Simulation summary

compound; symmetry; case; experimental value; theory; remark; result
In2GaAs3; Cc; (010) surface, 12.6 Å film; -; vdW-DF-C09; -; ionization potential (IP) 4.9 eV
NiClBr; R3m; sheet, thickness of 2 layers; -; r2SCAN; -; net magnetic moment μ 0.7 μB per atom
HgCdSe2; -; (11-20) film, thickness of about 9 Å, with substitution of the outermost Se by S; -; PBE; doubtful; electron affinity 4.6 eV
KSn2AsBr2; P-6m2; (11-20) surface plane, t_film = 8.3 Å; -; SCAN; -; calculated minimum direct band gap 0.819 eV
GaAl4Sb5; Imm2; -; Al0.8Ga0.2Sb (alloy, F-43m): band gap 1.49 eV (300 K, cast ingot, p-type 8.6e17 to 2.8e18 cm-3, optical); PBEsol; -; calculated band gap 0.9 eV
rhombohedral GeSe; -; sheet, 1-layer-thick film; -; rev-vdW-DF2; doubtful; hole eff. mass (directional harmonic avg.) 0.292 m₀
Al4P2AsSb; R3m; tellurium on the antimony site, 1/4 substitution; -; PBE; -; "cell length a 4.060 Å; length of lattice vector c 39.69 Å; average distance from the dopant site to its 4 nearest neighbors 2.707 Å; change in average atomic volume -0.307 %"
AlVRe2; F-43m; -; -; PBE; -; atomic volume 14 Å^3/atom
Al4P3As; Pm; neutral aluminum-on-phosphorus antisite defect (site 1 of 3), 32 atoms/cell; -; r2SCAN; -; "average displacement of first-nearest-neighbor atoms away from the defect site 0.171 Å; greatest distance moved by any host atom 0.221 Å"
NaCl-type LaSe; -; neutral vacant selenium site, 32 atoms/cell; -; LDA; -; N(E) within ~0.4 eV of EF 0.633 states/eV per atom
Ba3ZrTi2O9; Cmm2; neutral O vacancy (next to 1 Ti and 1 Zr), 30-atom cell, from the pure elements; -; SevenNet-0+D3(BJ) (machine-learned potential); -; formation energy 5.6 eV
Mg2AsI; R3m; (11-20) surface plane, t_film = 6.6 Å; -; HSE06; doubtful: the cell's symmetry or starting geometry may have kept it from a lower structure; calculated minimum direct band gap 2.004 eV
Mg2SnSiN4; I-4; neutral vacant magnesium site (site 2 of 2), vs. pure elements, 32 atoms/cell; -; LDA; doubtful: it includes the strain energy of another functional's geometry; formation energy 5.8 eV
CuCo2S4; I41/amd; neutral vacant copper site, vs. pure elements, 28 atoms/cell; -; MACE-MPA-0 (machine-learned potential); -; formation energy 1.2 eV
K2MgH2F2; I4/mmm; (001) surface plane, t_film = 6.6 Å; -; PBE+D3(BJ); doubtful; calculated minimum direct band gap 4.687 eV
Li2TaNbO6; R3; -; -; SevenNet-l3i5+D3(BJ) (machine-learned potential); -; atomic volume 11 Å^3/atom
CoNi3Si4; P21/m; (100) surface, 7.7 Å film; -; PBE; -; N(E) within ~0.2 eV of EF 0.477 states/eV per atom
Ga6AsSb5; Cm; silicon on the gallium site (site 6 of 6), 1/18 substitution; -; revPBE; doubtful: it includes the strain energy of another functional's geometry; ΔE_sub 1.1 eV
Sr3BaHF7; Amm2; -; -; PBEsol; -; "cell length a 4.142 Å; unit-cell edge length b 8.292 Å; length of lattice vector c 11.76 Å; volumetric mass density 4.393 g cm⁻³; average nearest-neighbor distance ⟨dNN⟩ 2.509 Å; average nearest-neighbor distance around Sr (CN = 8) 2.517 Å"
RbKH2; R-3m; barium on the potassium site, 1/7 substitution; -; PET-OMat-S (machine-learned potential); -; ΔE_sub 0.1 eV
TaMoSe4; P-6m2; neutral Mo vacancy, under -0.75% of biaxial strain in the (0001) plane, 24-atom cell; -; optB88-vdW; -; N(E) within ~0.4 eV of EF 0.703 states/eV per atom
α-LiGaO2; R-3m; (11-20) surface plane, t_film = 8.7 Å; -; optB88-vdW; -; electron affinity 3.5 eV
GaVC2; P63mc; -; -; r2SCAN; doubtful: it includes the strain energy of another functional's geometry; formation enthalpy 0.3 eV per atom
HfVO4; P21; -; -; HSE06; -; net magnetic moment μ 0.2 μB per atom